atomic O adsorbed on Al/Ni-terminated NiAl(110) precovered with 8.5 CO per nm² (0.94 nm² surface supercell) was studied in rev-vdW-DF2 (remark: the surface itself rearranges), where its net adsorbate charge (Bader partitioning of the electron density) equals -1.58 e, its ΔΦ (after minus before adsorption) equals 0.03 eV and its ω<sub>max</sub> of the adsorbate (harmonic) equals 559 cm^-1.

NMe3 adsorbed on 4H-SiC(0001), with one OH on each top Si atom (molecular adsorption, coverage 1.02 nm⁻²) was studied in r²SCAN+rVV10 (remark: an idealized termination), where its Bader net charge on the adsorbed molecule or its fragments equals 0.08 e and its ΔE<sub>vac</sub> on adsorption equals -0.58 eV.

Cu(CH<sub>3</sub>)* on Cu(111) was studied in rev-vdW-DF2, where its net adsorbate charge (Bader partitioning of the electron density) equals -0.02 e, its adsorbate-induced work function change, one adsorbate per 0.9 nm² equals 0.08 eV and its ω<sub>max</sub> of the adsorbate (harmonic) equals 3044 cm^-1.

CH<sub>3</sub>C(O)NC* on Ru(0001) was studied in rev-vdW-DF2, where its net adsorbate charge (Bader partitioning of the electron density) equals -0.81 e, its adsorbate-induced work function change, one adsorbate per 1.02 nm² equals -0.43 eV and its ω<sub>max</sub> of the adsorbate (harmonic) equals 3071 cm^-1.

BH2 adsorbed on Ir(211) was studied in rev-vdW-DF2 (remark: some starts fell apart, so it may be short-lived), where its net adsorbate charge (Bader partitioning of the electron density) equals 0.12 e, its adsorbate-induced work function change, one adsorbate per 1.09 nm² equals -0.14 eV and its ω<sub>max</sub> of the adsorbate (harmonic) equals 1727 cm^-1.

CCHC* on O-precovered Rh(111), 13.9 O nm⁻² (1.01 nm² surface supercell) was studied in rev-vdW-DF2 (remark: the surface itself rearranges; the layer rearranges into a higher form than its reference, and a lower one may exist; an adsorbed state may be short-lived), where its net adsorbate charge (Bader partitioning of the electron density) equals -0.29 e, its ΔΦ (after minus before adsorption) equals -0.67 eV and its ω<sub>max</sub> of the adsorbate (harmonic) equals 3108 cm^-1.

Within rev-vdW-DF2, (CH<sub>3</sub>)<sub>3</sub>CNH* on tetragonal MoSi<sub>2</sub>(110) (Mo/Si termination) is found to have a net adsorbate charge (Bader partitioning of the electron density) of -0.71 e, an adsorbate-induced work function change, one adsorbate per 1.25 nm² of -0.68 eV and an ω<sub>max</sub> of the adsorbate (harmonic) of 3285 cm^-1.

GaMe3 adsorbed on bare β-Ga2O3(010) (molecular adsorption, coverage 0.73 nm⁻²) was studied in r²SCAN+rVV10 (remark: the surface is metastable, as it has a lower form; at best metastable, as a reacted form is lower in r2SCAN+rVV10), where its Bader net charge on the adsorbed molecule or its fragments equals 0.06 e and its ΔE<sub>vac</sub> on adsorption equals -0.16 eV.

Within r²SCAN+rVV10, SiH(NMe2)3 adsorbed on Si(111), with one H on each top Si atom (coverage 0.87 per nm², intact) is found to have a Bader net charge on the adsorbed molecule or its fragments of -0.01 e and a ΔE<sub>vac</sub> on adsorption of -0.33 eV.

CF<sub>4</sub> on fluorinated m-HfO<sub>2</sub>(-111), surface F density 18.3 × 10¹⁴ cm⁻² (molecular adsorption, coverage 0.76 nm⁻²) was studied in r²SCAN+rVV10 (remark: the surface is metastable, as it has a lower form), where its Bader net charge on the adsorbed molecule or its fragments equals 0.00 e and its ΔE<sub>vac</sub> on adsorption equals -0.15 eV.

cyclo[C(CH<sub>2</sub>CH<sub>3</sub>)(SiCl)CHCHCHCH] on Ru/Si-terminated RuSi(110) in the CsCl structure type was studied in rev-vdW-DF2, where its net adsorbate charge (Bader partitioning of the electron density) equals -0.04 e, its adsorbate-induced work function change, one adsorbate per 0.97 nm² equals -0.69 eV and its ω<sub>max</sub> of the adsorbate (harmonic) equals 3090 cm^-1.

Mn(MeCp)(CO)3 adsorbed on hydroxylated α-Al2O3(0001), with 15.3 bridging OH per nm² (coverage 0.73 per nm², intact) was studied in r²SCAN+rVV10, where its Bader net charge on the adsorbed molecule or its fragments equals -0.01 e and its ΔE<sub>vac</sub> on adsorption equals 0.14 eV.